Calculated properties

Task: estimate the HSE06+D3 result for YClAt2 (R3m) (on the lattice of LaClAt2) (remark: doubtful).
Answer: electron effective mass m* 0.72 mₑ